crystal; symmetry; case; method; remark; result
bare (001) surface of C54-TiSi2; -; O atom (bonded to C, and to Ti of the surface) of intact adsorbed Mo(CO)6, at a coverage of 0.64/nm²; RPBE ΔSCF on r2SCAN+rVV10 geometries; "its lab check passed, but had no case like this; the thin slab distorts; the surface is metastable, as it has a lower form; at best metastable, as a reacted form is lower"; BE(O 1s) relative to the Fermi edge with single-line experimental calibration 532.29 eV
beta-silicon nitride; P63/m; Ir_Si center, charge 0, spin 1/2, about Cs symmetry, nucleus: N with 2 Si at 1.71 Å and 1 Ir at 1.86 Å, 1.86 Å from the atom with the most spin; DD-PBE0 on HSE06 geometries; -; "¹⁴N isotropic hyperfine coupling constant 12.4 MHz; axial part b of the ¹⁴N hyperfine interaction (A∥ = a_iso + 2b) 5.18 MHz; quadrupolar coupling constant CQ for nitrogen-14 0.63 MHz; site spin magnetisation (Voronoi-cell integration) 0.079 electrons"
HfSiO4 (hafnium silicate); I41/amd; (B_Si + V_O) complex, charge +1, atom: O with 1 B at 1.38 Å and 2 Hf at 2.21 to 2.40 Å, 1.4 Å from the defect; r2SCAN ΔSCF; such values missed their lab check; "O 1s core-level binding energy shift from the defect-free crystal 0.41 eV; initial-state term of ΔEB(O 1s) (defective minus perfect crystal) 0.42 eV; screening contribution to the O 1s binding-energy shift with respect to the pristine crystal -0.01 eV"
shorted metal-ferroelectric-metal structure of Pca2_1 Hf0.5Zr0.5O2(001) with W(110) as top and bottom electrodes; -; thickness 8 cation planes, ordered alloy, bcc W at the film's in-plane lattice, abrupt single-domain model, polarization from the cubic fluorite reference, at the top interface outermost cations entirely Nb plus 1/2 O per outermost cation, P pointing down, away from the top interface; LDA on r2SCAN+rVV10 geometries; not checked against measurements; top-interface CBO shift from the stoichiometric-interface value 0.18 eV
amorphous SiO2 with 4.1 OH/nm²; -; band of the symmetric C-H stretch of CH2 bonded to C and Si (one mode per cell) at the reacting site before the step O-H* + O-Si(nPr)Cl2* → (O)2Si(nPr)Cl* + HCl (earlier: Si(nPr)Cl3 binds at O-H and loses Cl as HCl), cell covering 1.5 square nanometres; PBEsol; "such values missed their lab check in r2SCAN+rVV10; one small patch, and a learned potential made the glass"; harmonic frequency 2930 cm-1
monoclinic ZrO2; P21/c; Cl on O's site next to Sc on Zr's site, charge +2, at a 3-fold site of O, C1 symmetry; PBEsol at r2SCAN's lattice; -; Cl–O bond length at the defect 1.766 Å
surface reaction cyclo[CCCH2CHCHCHCHCH](ads) → cyclo[CCCH2CHCCHCHCH](ads) + H(ads) on Rh(100); -; -; rev-vdW-DF2; this method missed its lab check; activation barrier relative to the adsorbed reactant 0.52 eV
ZB ZnS(110) at a coverage of 1 H2S per top-layer Zn (2/3 as H2S*, 1/3 as SH* + H*); -; "band of the bend of SH bonded to three Zn (the lower in wavenumber of 2 such; one mode per cell) at the reacting site after the step S-H* + HfCl4 → S-HfCl3* + HCl, cell covering 1.2 square nanometres"; PBEsol; "not checked against measurements; the product may have lower forms; less sure, as it couples to atoms that were held"; absolute IR intensity A per cell (E-field perpendicular to the surface) 0.0 km/mol
abstraction reaction AlH(CH3)2 + O → AlH(CH2)(CH3) + OH in the gas phase; -; -; ωB97X-D3(BJ); -; "entropy of reaction at 298 K and 1 bar 19.4 J/(mol K); ΔZPE of reaction -10.0 kJ mol⁻¹"
β-Ga2O3; C2/m; Ge on Ga's site next to interstitial O, charge 0, spin 1/2, on the Ga site with 4 O at a mean 1.84 Å, about C1 symmetry, nucleus: Ga with 5 O at 1.86 to 1.99 Å, 1.99 Å from the atom with the most spin; DD-PBE0 on HSE06 geometries; "this charge is never the stable one; the isotropic part lacks core polarization"; "⁶⁹Ga isotropic hyperfine coupling -52.3 MHz; axial hyperfine coupling constant b of ⁶⁹Ga (with A∥ = a + 2b) 2.09 MHz"
one Ag adatom on strained Cu(111) (εxx = εyy = +3%); -; -; transition-state theory on r2SCAN+rVV10; "not checked against measurements; only a scale, as the barrier is under 3 kT"; "surface-diffusion hop rate per path, lowest-barrier direction, 25 °C 1.8e+11 s⁻¹; surface-diffusion hop rate per path, lowest-barrier direction, 100 °C 2.7e+11 s⁻¹; surface-diffusion hop rate per path, lowest-barrier direction, 250 °C 4.2e+11 s⁻¹; surface-diffusion hop rate per path, lowest-barrier direction, 400 °C 5.5e+11 s⁻¹"
second saddle point on the aqueous OH⁻ cleavage path of the Ge-Ge bond of Ge(OH)F2-GeH3 (cluster model of germanium); -; "3 further explicit waters, etchant at 1 mol/L, associative path; at this point: Ge-Ge breaks"; ωB97M-V/SMD//B3LYP-D4; -; "WBI of the Ge–Ge bond to the leaving group 0.09; partial charge on the central Ge from IAO population analysis 1.86 e; leaving Ge atom charge (IAO) -0.37 e"